Calculated properties

| Crystal | Symmetry | Case | Functional | Result |
|---|---|---|---|---|
| Sc3MgC | Pm-3m | - | DFT (PBE) | electronic density of states near the Fermi level (within about 0.4 eV) 0.980 states/eV per atom |
| InNb4C3 | #194 | - | WC | electronic density of states near the Fermi level (within about 0.4 eV) 0.272 states/eV per atom |
| WVS3Se | P3m1 | neutral S vacancy (site 3 of 3), 24-atom cell | DFT (r2SCAN) | electronic density of states near the Fermi level (within about 0.4 eV) 0.253 states/eV per atom |
| B2 LuAu | Pm-3m | neutral Lu-on-Au antisite, 32-atom cell | WC | electronic density of states near the Fermi level (within about 0.4 eV) 0.621 states/eV per atom |
| Sn2Cu3Ag3 | #25 | cadmium substitutional on silver (site 1 of 2), -0.75% biaxial strain in the (100) plane (indexed on the ordered cell), 8.33% Cd doping | DFT (r2SCAN) | electronic density of states near the Fermi level (within about 0.4 eV) 0.263 states/eV per atom |
| MoP | #156 | selenium substitutional on phosphorus, substituted fraction x = 1/18 | DFT (r2SCAN) | electronic density of states near the Fermi level (within about 0.4 eV) 0.383 states/eV per atom |
| Pt2ThSi2 | #129 | neutral silicon interstitial, 30 atoms/cell | DFT (PBEsol) | electronic density of states near the Fermi level (within about 0.4 eV) 0.350 states/eV per atom |
| NbCrS4 | #187 | neutral missing sulfur atom (next to 3 Cr), 24 atoms/cell | rVV10 | electronic density of states near the Fermi level (within about 0.4 eV) 0.631 states/eV per atom; spin polarization P close to the Fermi level 26.74 %; net spin magnetisation per cell 7.696 Bohr magnetons; largest atomic spin magnetic moment 1.791 Bohr magnetons |
| PdPtFe | #1 | - | DFT (PBE) | electronic density of states near the Fermi level (within about 0.4 eV) 0.795 states/eV per atom; spin polarization P close to the Fermi level -46.68 %; largest atomic spin magnetic moment 3.164 Bohr magnetons |
| Pt2SnSe6 | #148 | neutral tin-on-selenium antisite, 36 atoms/cell | DFT (r2SCAN) | electronic density of states near the Fermi level (within about 0.4 eV) 0.199 states/eV per atom |
| NiFeB2 | #31 | - | DFT (r2SCAN) | electronic density of states near the Fermi level (within about 0.4 eV) 0.417 states/eV per atom |
| C15 Ni2Zr | - | neutral nickel-on-zirconium antisite, 24 atoms/cell | DFT (LDA) | electronic density of states near the Fermi level (within about 0.4 eV) 0.931 states/eV per atom |